1. Rb$_{2}$NbF$_{6}$(0001) slab (P$\bar{3}$m1), terminated by Rb over 3 F, from the bulk band edges: HSE06 electron affinity 1.60 eV
2. Cu2In2Se3S (C2), (110) surface, ending in S over In, from the bulk band edges: r²SCAN electron affinity 5.15 eV
3. TlCl$_{2}$(112) slab (I4$_{1}$/a), terminated by Cl over 2 Cl, from the bulk band edges: HSE06 electron affinity 4.83 eV
4. alpha-stannous sulfide(011) slab (Pnma), terminated by S over Sn, from the bulk band edges: r²SCAN+rVV10 electron affinity 3.94 eV [lab value: SnS (Pnma): electron affinity = 3.65 eV (single crystal, 300 K, XPS and IPES)]
5. YF3 (P-3c1), (10-11) surface, ending in 2 F over F, from the bulk band edges: HSE06 electron affinity 1.67 eV
6. Ca$_{2}$CrHfO$_{6}$(001) slab (P2$_{1}$/c), terminated by 2 O over CrHf, from the bulk band edges: r²SCAN+U electron affinity 4.83 eV
7. Hf$_{2}$Pd$_{2}$InBi(110) slab (I$\bar{4}$2d), terminated by Hf$_{2}$Pd$_{2}$InBi over Hf$_{2}$Pd$_{2}$InBi, from the bulk band edges: HSE06 electron affinity 3.93 eV
8. (NH$_{4}$)$_{3}$Ga$_{2}$(PO$_{4}$)$_{3}$(20$\bar{1}$) slab (C2/c), terminated by O over O, O and 3 H, from the bulk band edges: r²SCAN electron affinity 2.69 eV
9. cubic perovskite CsHgF$_{3}$(100) slab, terminated by HgF$_{2}$ over CsF, from the bulk band edges: r²SCAN electron affinity 4.90 eV
10. PtAu(SO4)2 (C2/m), (10-1) surface, ending in O over 3 O, from the bulk band edges: HSE06 electron affinity 6.14 eV
11. CaFeGaO$_{4}$(110) slab (Cmcm), terminated by a half-occupied layer of Ca over 2 O, from the bulk band edges: r²SCAN+U electron affinity 1.18 eV
12. BaSr$_{3}$O$_{4}$(210) slab (Pm$\bar{3}$m), terminated by Sr$_{2}$O$_{2}$ over BaSrO$_{2}$, from the bulk band edges: HSE06 electron affinity -0.07 eV
13. perovskite strontium hafnium sulfide(100) slab (Pnma), terminated by 2 S over Sr, from the bulk band edges: HSE06 electron affinity 4.42 eV
14. La$_{3}$Gd$_{5}$O$_{12}$(101) slab (I2$_{1}$2$_{1}$2$_{1}$), terminated by O over GdO, La$_{2}$O$_{2}$, GdO, O and GdO, from the bulk band edges: r²SCAN electron affinity 0.49 eV
15. Ca$_{2}$Fe$_{3}$O$_{8}$(010) slab (P$\bar{1}$), terminated by O over O and Fe, from the bulk band edges: r²SCAN+U electron affinity 4.82 eV
16. Hf3TiO8 (I-42m), (112) surface, ending in O over O and 2 O, from the bulk band edges: HSE06 electron affinity 3.09 eV